Crystal & Case & Theory & Remark & Quadrupole coupling C_Q of ⁷¹Ga [MHz] \\
\hline
amorphous gallium-zinc oxide (5:1 Ga:Zn) & Ga atom (bonded to 4 O at 1.82 to 1.92 Å) (the highest in coupling of 3 such), melt-quench model no. 6, without defects & r2SCAN with semicore states & such values missed their lab check; a learned potential made the glass & 15.8 \\